Computed values

Task: estimate the RPBE ΔSCF on r²SCAN+rVV10 geometries result for a surface Ir atom (bonded to H and 9 Ir; 1.2 Å below the adsorbate-free surface's top heavy atom) beside intact adsorbed AlH3(NMe3) on Ir(111)-(2×2)-O (θ = 1/4, fcc sites) (adsorbate coverage of 0.98 per nm²) (remark: its lab check passed, but had no case like this; at best metastable, as a reacted form is lower).
Answer: BE(Ir 4f7/2) relative to the Fermi edge with single-line experimental calibration 60.20 eV and Ir 4f7/2 relative binding energy (substrate line set to zero) -0.61 eV